{"compound": "rutile-type TiO2 with 2 substitutional Al on the Ti sublattice and 1 vacancy on the O sublattice per 16-formula-unit cell", "system": "lowest arrangement found, (101) film strained 50% of the way to the lattice of RuO2, space group P1", "method": "r2SCAN+rVV10", "remark": "not checked against measurements; the rutile cell can't hold a distortion that may lower it; for one orientation of the dopants", "O contribution to the valence band maximum": 0.98, "Ti-projected weight of the conduction band edge": 0.95, "O-projected weight of the conduction band edge": 0.05}
{"compound": "Ruddlesden–Popper (RP) compound Sr2HfO4", "system": "(001) film, in-plane strain ε_xx = ε_yy = -2%, space group Pbca", "method": "r2SCAN+rVV10", "remark": "not checked against measurements", "O contribution to the valence band maximum": 0.93, "Sr contribution to the valence band maximum": 0.05, "Sr-projected weight of the conduction band edge": 0.61, "O-projected weight of the conduction band edge": 0.22, "Hf-projected weight of the conduction band edge": 0.17}
{"compound": "rutile-type TiO2 with 2 substitutional Al on the Ti sublattice and 1 vacancy on the O sublattice per 8-formula-unit cell", "system": "lowest arrangement found, (101) film strained 50% of the way to the lattice of RuO2, space group P1", "method": "r2SCAN+rVV10", "remark": "not checked against measurements", "O contribution to the valence band maximum": 0.98, "Ti-projected weight of the conduction band edge": 0.89, "O-projected weight of the conduction band edge": 0.09}
{"compound": "SrZrO3 in its perovskite form", "system": "(110) film, +2% biaxial epitaxial strain, Pnma", "method": "r2SCAN+rVV10", "remark": "not checked against measurements", "O contribution to the valence band maximum": 0.96, "Zr-projected weight of the conduction band edge": 0.85, "Sr-projected weight of the conduction band edge": 0.11}
{"compound": "SrTiO3 in the perovskite structure with 1 La and 1 Al substituting for Sr and Ti, respectively, per 4 f.u.", "system": "lowest arrangement found, (110) film at -2% biaxial strain, space group Pm", "method": "r2SCAN+rVV10", "remark": "not checked against measurements; for one orientation of the dopants; its symmetry isn't settled", "O contribution to the valence band maximum": 0.96, "Ti-projected weight of the conduction band edge": 0.94}
{"compound": "rutile TiO2 with 1 Ti replaced by Sn in a supercell of 8 formula units", "system": "P-1 structure, constrained to the IrO2 lattice in the (101) film plane", "method": "r2SCAN+rVV10", "remark": "not checked against measurements; for one orientation of the dopants", "O contribution to the valence band maximum": 0.98, "Ti-projected weight of the conduction band edge": 0.93, "O-projected weight of the conduction band edge": 0.06}
{"compound": "rutile TiO2 with 4 Ga for Ti and 2 O vacancies in 8 formula units", "system": "lowest arrangement found, stress-free, space group P1", "method": "r2SCAN+rVV10", "remark": "not checked against measurements; the rutile cell is probably only metastable", "O contribution to the valence band maximum": 0.98, "Ti-projected weight of the conduction band edge": 0.77, "Ga-projected weight of the conduction band edge": 0.13, "O-projected weight of the conduction band edge": 0.09}
{"compound": "BaZrO3 in its perovskite form", "system": "-2% biaxially strained (110) film, Imma structure", "method": "r2SCAN+rVV10", "remark": "not checked against measurements", "O contribution to the valence band maximum": 0.99, "Zr-projected weight of the conduction band edge": 0.87, "Ba-projected weight of the conduction band edge": 0.07, "O-projected weight of the conduction band edge": 0.05}
{"compound": "Al/Ta co-substituted rutile TiO2 (1 Al and 1 Ta per 8 f.u., each replacing one Ti)", "system": "most stable configuration found, (101)-oriented film pseudomorphic on MoO2, P1 symmetry", "method": "r2SCAN+rVV10", "remark": "not checked against measurements; for one orientation of the dopants", "O contribution to the valence band maximum": 0.95, "Ti-projected weight of the conduction band edge": 0.87, "Ta-projected weight of the conduction band edge": 0.07, "O-projected weight of the conduction band edge": 0.06}
{"compound": "Ruddlesden-Popper Sr3Ti2O7 supercell (2 f.u.) containing 2 La on the Sr sublattice and 2 Al on the Ti sublattice", "system": "lowest arrangement found, stress-free, space group Cmcm", "method": "r2SCAN+rVV10", "remark": "not checked against measurements", "O contribution to the valence band maximum": 0.96, "Ti-projected weight of the conduction band edge": 0.85, "La-projected weight of the conduction band edge": 0.07, "O-projected weight of the conduction band edge": 0.06}
{"compound": "Ruddlesden-Popper Sr3Ti2O7 with 4 Sr replaced by Ba per 2 formula units", "system": "lowest arrangement found, stress-free, space group Fmm2", "method": "r2SCAN+rVV10", "remark": "not checked against measurements", "O contribution to the valence band maximum": 0.97, "Ti-projected weight of the conduction band edge": 0.93, "O-projected weight of the conduction band edge": 0.05}
{"compound": "SrTiO3 (perovskite, 4 f.u. cell, 1 Ba in place of Sr)", "system": "(111)-oriented film under +2% biaxial strain, space group Pm", "method": "r2SCAN+rVV10", "remark": "not checked against measurements; for one orientation of the dopants", "O contribution to the valence band maximum": 0.99, "Ti-projected weight of the conduction band edge": 0.89, "O-projected weight of the conduction band edge": 0.08}
{"compound": "perovskite SrHfO3 supercell of 8 formula units with 1 Hf replaced by Sc and another 1 by Nb", "system": "lowest in energy of the arrangements tried, relaxed to σ_ij = 0, P-1 space group", "method": "r2SCAN+rVV10", "remark": "not checked against measurements", "O contribution to the valence band maximum": 0.94, "Nb-projected weight of the conduction band edge": 0.61, "Hf-projected weight of the conduction band edge": 0.23, "O-projected weight of the conduction band edge": 0.14}
{"compound": "periodic stack of TiO2 and SnO2 (110) layers sharing one rutile lattice", "system": "alternating 1 and 3 cation layers, zero stress, space group Pm", "method": "r2SCAN+rVV10", "remark": "not checked against measurements", "O contribution to the valence band maximum": 1, "Sn-projected weight of the conduction band edge": 0.47, "O-projected weight of the conduction band edge": 0.38, "Ti-projected weight of the conduction band edge": 0.16}
{"compound": "SrTiO3 (perovskite, 4 f.u. cell, 1 Zr in place of Ti)", "system": "pseudomorphic (110) layer, equibiaxial strain -2%, crystal symmetry P1", "method": "r2SCAN+rVV10", "remark": "not checked against measurements; for one orientation of the dopants", "O contribution to the valence band maximum": 0.96, "Ti-projected weight of the conduction band edge": 0.89, "O-projected weight of the conduction band edge": 0.07}
{"compound": "SrTiO3 in its perovskite form", "system": "(001) film at +0.5% biaxial strain, space group Ima2", "method": "r2SCAN+rVV10", "remark": "not checked against measurements; its symmetry isn't settled", "O contribution to the valence band maximum": 0.98, "Ti-projected weight of the conduction band edge": 0.94}